Computed values

DFT-r2SCAN run on Mo substituting for Al at the (211) twin boundary in θ-CuAl₂, Al substitutional site, 1.5 Å off the boundary plane, 1 solute/0.74 nm² (remark: not checked against measurements) finished: E_seg vs. substitutional solute in bulk CuAl₂ (E_seg < 0: segregation favored) = -0.38 eV